DFT results

Within MS-PBEl, triclinic Al5B20C2N23 (space group P1, #1) (far configuration) (remark: doubtful: it includes the strain energy of another functional's geometry) is found to have an E_int of the pair (< 0 for attraction) of -0.163 eV.
Within CHGNet 0.3.0 (machine-learned potential), monoclinic BrO7Pb4 (space group C2/m, #12) (far configuration) is found to have an E_int of the pair (< 0 for attraction) of -0.490 eV.